Computed values

DFT (PBE) gives CuPt2FeO4 (C2/m) (under biaxial strain of +3% in the (010) plane, other dimensions fixed) (remark: doubtful) an energy difference ΔE with respect to the unstrained lattice of 27.11 meV/atom.
PET-OMAD-S+D3(BJ) (machine-learned potential) predicts that In3Al4P3As4 (R3m) (+0.8% (0001) biaxial strain) has an energy difference ΔE with respect to the unstrained lattice of 1.331 meV/atom and an average in-plane normal stress (+ tensile, − compressive) of 1.133 GPa.
rev-vdW-DF2 predicts that TiMo3S4Se4 (Pmm2) (+3% (010) biaxial strain) has an energy difference ΔE with respect to the unstrained lattice of 22.02 meV/atom and an average in-plane normal stress (+ tensile, − compressive) of 5.950 GPa.
LDA (VWN) predicts that Mn2FeCo (P4/mmm) (uniaxial [001] strain of +1%) (remark: doubtful: it includes the strain energy of another functional's geometry) has an energy difference ΔE with respect to the unstrained lattice of 1.927 meV/atom.
rVV10 predicts that TaWO4 (P-6m2) (+0.75% biaxial strain in the (0001) plane) (remark: doubtful) has an energy difference ΔE with respect to the unstrained lattice of 2.422 meV/atom.
MACE-MPA-0 (machine-learned potential) predicts that CuS (P42/mmc) (uniaxial [100] strain of +1.6%) has an energy difference ΔE with respect to the unstrained lattice of 0.961 meV/atom and a uniaxial stress (tension positive) of 1.077 GPa.
PET-OMat-S (machine-learned potential) predicts that WTi2VO8 (C2/m) (+1% (010) biaxial strain) has an energy difference ΔE with respect to the unstrained lattice of 1.990 meV/atom and an average in-plane normal stress (+ tensile, − compressive) of 2.639 GPa.
DFT (PBE) predicts that fluorite CdF2 (Fm-3m) (-2% biaxial strain in the (111) plane) has an energy difference ΔE with respect to the unstrained lattice of 3.184 meV/atom and an average in-plane normal stress (+ tensile, − compressive) of -1.713 GPa.
PET-OMat-S (machine-learned potential) predicts that BiSc2InN4 (P4/mmm) (-1% (001) biaxial strain) has an energy difference ΔE with respect to the unstrained lattice of 2.733 meV/atom and an average in-plane normal stress (+ tensile, − compressive) of -3.302 GPa.
r2SCAN meta-GGA gives a freestanding sheet of SbI3 (both in-plane lattice constants changed by -1.6%) an energy difference ΔE with respect to the unstrained lattice of 2.112 meV/atom and a mean in-plane 2D stress (positive = tensile) of -0.341 N/m.
CHGNet 0.3.0+D3(BJ) (machine-learned potential) gives Ga2PAs (Cm) (+3% uniaxial strain along [100], other dimensions held) an energy difference ΔE with respect to the unstrained lattice of 5.439 meV/atom and a uniaxial stress (tension positive) of 2.609 GPa.
vdW-DF-cx predicts that trigonal Se (+1.6% (10-10) biaxial strain) has an energy difference ΔE with respect to the unstrained lattice of 2.541 meV/atom and an average in-plane normal stress (+ tensile, − compressive) of 1.091 GPa.
PET-MAD-S 1.6 (machine-learned potential) gives ferroelectric LiTaO3 (R3c) (+1% uniaxial strain along [11-20]) an energy difference ΔE with respect to the unstrained lattice of 0.648 meV/atom and a uniaxial stress (tension positive) of 2.013 GPa.
PET-OMAD-S+D3(BJ) (machine-learned potential) predicts that GeSi7C8 (P3m1) (uniaxial [0001] strain of +2%) has an energy difference ΔE with respect to the unstrained lattice of 6.527 meV/atom and a uniaxial stress (tension positive) of 9.927 GPa.
PET-MAD-S 1.6 (machine-learned potential) predicts that KBBF (KBe2BO3F2) (R32) (-0.75% biaxial strain in the (0001) plane) has an energy difference ΔE with respect to the unstrained lattice of 1.162 meV/atom and an average in-plane normal stress (+ tensile, − compressive) of -2.109 GPa.
CHGNet 0.3.0+D3(BJ) (machine-learned potential) predicts that W3MoSe8 (Pmm2) (+2% biaxial strain in the (010) plane, other dimensions held) has an energy difference ΔE with respect to the unstrained lattice of 9.919 meV/atom and an average in-plane normal stress (+ tensile, − compressive) of 3.868 GPa.
PET-OMat-S (machine-learned potential) predicts that Sc3InN4 (C2/m) (under biaxial strain of +2.25% in the (001) plane, other dimensions fixed) has an energy difference ΔE with respect to the unstrained lattice of 15.64 meV/atom and an average in-plane normal stress (+ tensile, − compressive) of 8.902 GPa.
PET-OMat-S (machine-learned potential) gives a freestanding sheet of MoSe2 (uniaxial strain ε_yy = -1.2%, y in-plane and ⊥ shortest lattice vector) an energy difference ΔE with respect to the unstrained lattice of 1.472 meV/atom and a uniaxial stress (tension positive) of -1.181 N/m.
DFT-LDA predicts that Cd4Te3Se (P-43m) (-3% (111) biaxial strain) has an energy difference ΔE with respect to the unstrained lattice of 15.34 meV/atom and an average in-plane normal stress (+ tensile, − compressive) of -2.527 GPa.
DFT (PBEsol) predicts that rock-salt YbSe (Fm-3m) (+2% biaxial strain in the (001) plane) (remark: 4f levels left out) has an energy difference ΔE with respect to the unstrained lattice of 8.881 meV/atom and an average in-plane normal stress (+ tensile, − compressive) of 2.798 GPa.
PET-OMat-S (machine-learned potential) gives Ta2O5 (Pmm2) (ε = +1% along [001], all other strain components zero) an energy difference ΔE with respect to the unstrained lattice of 1.506 meV/atom and a uniaxial stress (tension positive) of 3.744 GPa.
GFN1-xTB (tight binding) predicts that SnGe (Imm2) (+2.4% uniaxial strain along [010]) has an energy difference ΔE with respect to the unstrained lattice of 2.812 meV/atom and a uniaxial stress (tension positive) of 1.352 GPa.
SevenNet-0 (machine-learned potential) gives In2AlP2As (P3m1) (+1.5% (0001) biaxial strain) an energy difference ΔE with respect to the unstrained lattice of 3.973 meV/atom and an average in-plane normal stress (+ tensile, − compressive) of 1.656 GPa.
DFT (PBEsol) predicts that Sc2GaAlO6 (Cm) (uniaxial [100] strain of -1.5%) has an energy difference ΔE with respect to the unstrained lattice of 1.101 meV/atom and a uniaxial stress (tension positive) of -1.865 GPa.